{"formula": "Mn2FeGe", "sg": "F-43m", "case": "(110) surface, 4.0 Å film", "xc": "WC", "DOS near EF (about ±0.2 eV) [states/eV per atom]": 0.847, "DOS spin polarization near EF [%]": -36.57, "highest spin moment of any atom [Bohr magnetons]": 3.855}